Task: estimate the DFT-LDA result for Pd5PbAs (P4/mmm) (-0.8% biaxial strain in the (001) plane).
Answer: average volume per atom 15.9 Å³ per atom

Task: estimate the PET-MAD-S 1.6 (machine-learned potential) result for ScLiTe₂ (Pnnm).
Answer: relative energy E_rel (reference: P-3m1 ordering) 40.68 meV per atom

Q: What does HSE06 hybrid DFT give for Hf4AlC2Se (P-6m2) (remark: doubtful: it includes the strain energy of another functional's geometry)?
A: The enthalpy of formation is -1.08 eV per atom.

Task: estimate the MACE-MPA-0 (machine-learned potential) result for CrLi₂NaO₄ (I-42m).
Answer: arithmetic mean of the Voigt and Reuss shear moduli 20.66 GPa, VRH Young's modulus 54.50 GPa, second-order elastic constant C11 106.5 GPa, second-order elastic constant C12 40.68 GPa, second-order elastic constant C13 47.23 GPa and second-order elastic constant C33 42.76 GPa

Task: estimate the DFT (PBEsol) result for Mo₃Ti (Immm).
Answer: near-Fermi-level density of states (DOS, window half-width ≈ 0.2 eV) 0.687 states/eV per atom

Task: estimate the DFT (PBEsol) result for Rh₃Pu (Pm-3m) (+2.4% biaxial strain in the (111) plane).
Answer: near-Fermi-level density of states (DOS, window half-width ≈ 0.2 eV) 4.252 states/eV per atom, ⟨vF⟩ 0.965 10⁵ m/s, total energy per atom referenced to zero strain 15.54 meV per atom and half-trace of the in-plane stress tensor (compression negative) 6.499 GPa

Q: What does r2SCAN meta-GGA give for Cu₂GeS₃ (Imm2)?
A: The average volume per atom is 18.3 Å³ per atom.

Task: estimate the DFT (PBEsol) result for CuPt₄Ni₃ (P4/mmm).
Answer: lattice constant a 2.694 angstrom, unit-cell edge length c 14.27 angstrom, density ρ 16.36 g cm⁻³, mean distance to the closest neighbouring atom 2.601 angstrom, shortest Pt nearest-neighbour distance 2.591 angstrom and maximum first-shell Pt–neighbour separation r_max 2.694 angstrom

Task: estimate the SevenNet-0 (machine-learned potential) result for NiO (Fm-3m) (+1.6% biaxial strain in the (001) plane, other dimensions held) (remark: not the ground state).
Answer: softest optical mode frequency at q = 0 (negative if unstable) 251.3 cm-1

Q: What does HSEsol give for Al₂PtCo₂IrMn₂ (P-4m2)?
A: The average volume per atom is 13.0 Å³ per atom.

Task: estimate the HSE06 hybrid DFT result for Ga₂Li₂SiS₆ (Cc).
Answer: Debye temperature from elastic wave velocities 339.6 K

Task: estimate the r2SCAN meta-GGA result for Mn₅Pb₃S₈ (P3m1) (remark: not the ground state).
Answer: enthalpy of formation -0.81 eV per atom

Q: What does DFT (PBEsol) give for PbInI₃ (Cmcm)?
A: The average volume per atom is 39.1 Å³ per atom.

Task: estimate the HSE06 hybrid DFT result for In2Al4As5Sb (P3m1) (-0.5% biaxial strain in the (0001) plane).
Answer: lattice constant a 4.139 angstrom, unit-cell edge length c 20.62 angstrom, density ρ 4.528 g cm⁻³, mean distance to the closest neighbouring atom 2.504 angstrom, shortest As nearest-neighbour distance 2.456 angstrom and maximum first-shell As–neighbour separation r_max 2.644 angstrom

Task: estimate the r2SCAN meta-GGA result for In₄AgNi₇ (Imm2) (at 10 GPa).
Answer: near-Fermi-level density of states (DOS, window half-width ≈ 0.4 eV) 0.608 states/eV per atom

Q: What does RPA@r²SCAN give for AlV₂ (Fmmm) (remark: doubtful: it includes the strain energy of another functional's geometry)?
A: The total energy with respect to the I4/mmm structure is 44.84 meV per atom.